Calculated properties

Task: estimate the LDA result for neutral calcium on the antimony site (Ca(Sb)) (site 2 of 4) in triclinic CaS4Sb2 [P1] (28-atom simulation cell, with respect to the elemental phases) (remark: doubtful: it includes the strain energy of another functional's geometry).
Answer: formation energy -3.4 eV

Q: What does r²SCAN-L give for neutral iridium on the germanium site (Ir(Ge)) (site 1 of 2) in tetragonal Ge4Ir4LaSr [P4/mmm] (30-atom simulation cell, with respect to the elemental phases) (remark: doubtful: it includes the strain energy of another functional's geometry)?
A: The formation energy is 0.8 eV.

Q: What does MACE-MPA-0 (machine-learned potential) give for a neutral phosphorus vacancy (V(P)) in trigonal AlBaO8P2 [P-3m1] (36-atom simulation cell, with respect to the elemental phases)?
A: The formation energy is 12.6 eV.

Task: estimate the SCAN+rVV10 result for orthorhombic Ba2Ge2Mg6Si [Amm2] (remark: doubtful: it includes the strain energy of another functional's geometry).
Answer: energy of mixing from Ba2Mg6Ge3 and Ba2Mg6Si3 in the P-62m structure -0.056 meV/atom